Calculated properties

compound; space group; system; theory; remark; result
monoclinic ZrO2; P2_1/c; F in an interstitial position (F_i), net spin 1 μB at charge 0 and 0 μB at charge -1, in a metastable form at charge -1; HSE06 hybrid DFT; "the host also self-traps holes; such energies were too low in their lab check"; "Eem^vert (h⁺ capture, initial q = -1) 0.22 eV; E_opt (vertical), hole photoionization to the valence band from charge 0 3.61 eV"
beta-Ga2O3; C2/m; Li on Ga's site, on the Ga site with 6 O neighbours at a mean 2.00 Å, net spin 1 μB at charge -1 and 0 μB at charge -2, in a metastable form at charge -1; HSE06 hybrid DFT; "the host also self-traps holes; such energies were too low in their lab check"; "Eem^vert (h⁺ capture, initial q = -2) 0.54 eV; E_opt (vertical), hole photoionization to the valence band from charge -1 2.61 eV"